First-principles data

When a defect pair of substitutional Zn and substitutional Sn in Si (charge -1, spin 1/2, about C3v symmetry, nucleus: Si with 4 Si at 2.35 to 2.36 Å, 7.67 Å from the atom with the most spin, mean of 3 alike) is calculated with HSE (remark: the isotropic part lacks core polarization), the ²⁹Si principal hyperfine coupling constant (smallest in magnitude) is -7.21 MHz, the intermediate-magnitude principal value of the ²⁹Si hyperfine tensor is -7.49 MHz and the ²⁹Si principal hyperfine coupling constant of largest magnitude is -12.7 MHz.